Crystal & Symmetry & Case & Method & Remark & Result \\
\hline
Ru & P6_3/mmc, hexagonal & freestanding NW (wire axis ∥ [0001], D = 0.8 nm), 16 atoms per repeat & RPBE on rescaled r²SCAN geometries & this method missed its lab check on elements' work functions & work function 4.29 eV \\
SiO2 (amorphous) & - & one H2O molecule, at one cell's bottleneck, centred 2.11 Å from the nearest atom of the undisturbed glass, closest contact H to O 1.79 Å & transition-state theory on r²SCAN+rVV10 & this method missed its lab check on average over such films; a learned potential made the glass; may hold only below about 10^5 Pa; uncertain by an order of magnitude or more; a real film may be far more permeable & log10 of the permeability in mol/(m s Pa) (that cell's, dilute gas, 25 °C) -19.0 \\
Au & Fm-3m, cubic & Mg_Au at the (111) intrinsic stacking fault & r²SCAN (VASP) & - & Bader charge of Mg (on the site nearest the fault plane) 1.6 e; shortest Mg-Au distance (on the site nearest the fault plane) 2.890 Å; displacement of Mg off its site (on the site nearest the fault plane) 0.01 Å; Bader charge of Mg (far from the fault) 1.6 e; shortest Mg-Au distance (far from the fault) 2.891 Å; displacement of Mg off its site (far from the fault) 0.00 Å \\
bare amorphous InGaZnO4 & - & Ga atom (bonded to 3 Cl, and to 2 O of the surface) of intact adsorbed GaCl3, coverage 0.86 per nm² & PBEsol ΔSCF on r²SCAN+rVV10 geometries & its lab check passed, but had no case like this; one small patch, and a learned potential made the glass; partly dissociated, with a bond stretched by over 18%; its calibration, in a metal, may not carry over & core-level Ga 2p3/2 binding energy (from the vacuum level of the adsorbate-free surface, calibrated to one measured line) 1123.74 eV \\
intra-sublayer Se divacancy in free-standing 1T-phase monolayer PtSe2 & - & - & rev-vdW-DF2 & - & most stable charge with Fermi level in mid gap 0.00 e \\
gaseous SnCl3(O2CH) & - & - & PBE0-D3(BJ) & - & dipole moment 2.75 D; HOMO energy -9.34 eV; theoretical HOMO-LUMO gap 6.48 eV; zero-point energy 72.9 kJ/mol; standard entropy at 298 K 414 J/(mol K); harmonic wavenumber of the strongest infrared band 1647 cm-1 \\
Hf2Si2O5N2 (amorphous) & - & reaction Si-N + H2O → Si-OH + H-N of one molecule with one Si-N bond, mean over 3 typical bonds & PBE0-D3(BJ) on r²SCAN+rVV10 geometries & barely checked against measurements; a learned potential made the glass; probably about 0.2 eV too low, to judge by coupled cluster on molecules; the search is unsure in glasses with a metal; many such bonds gave no path; at some sites the attacked bond doesn't fully break; includes the molecule's move from another atom, where it may react more easily; at some sites a higher saddle may lie on the way & activation barrier (from the molecule's lowest state beside the bond) 2.72 eV \\
Pt3/Cu(100) & - & lowest flat-lying form & r²SCAN+rVV10 & - & shortest Pt-Pt distance within the cluster 2.56 Å; shortest distance to a surface Cu atom 2.47 Å; net Bader charge on the cluster -1.29 e; net Hirshfeld spin moment on the cluster 0.0 μB; adhesion energy against the free cluster frozen in this shape (positive if bound) 11.44 eV \\